| formula | space group | system | functional | remark | N(E) within ~0.4 eV of EF [states/eV per atom] |
|---|---|---|---|---|---|
| PdAu₄Al | Amm2 | platinum atom occupying a palladium lattice site (Pt_Pd), sublattice concentration 1/6 | PBEsol | - | 0.332 |
| MgLaCuGa | F4̄3m | neutral lanthanum-on-magnesium antisite defect (La_Mg), 32-atom supercell | LDA | - | 0.476 |
| HfMoN | P3m1 | neutral nitrogen vacancy defect (Vac_N), 27-atom supercell | r2SCAN | - | 0.395 |
| Ge₅Si₂C | Cmm2 | arsenic atom occupying a carbon lattice site (As_C), sublattice concentration 1/4 | LDA | - | 0.163 |
| Zr₃Ni₄Ge₂Si₂ | C2/m | neutral nickel-on-germanium antisite defect (Ni_Ge), 33-atom supercell | r2SCAN | - | 0.478 |
| Mo₄Ni₃ | Cmmm | - | v2-sregTM | doubtful: the cells may be in different spin or electronic states, so their differences needn't come from the stated change | 1.134 |
| Ti₄VGe₃ | C2/c | tungsten atom occupying a vanadium lattice site (W_V), sublattice concentration 1/4 | PBEsol | - | 0.845 |
| Y6RhZn | C2/m | neutral Rh vacancy, 32-atom cell | HSEsol | - | 1.004 |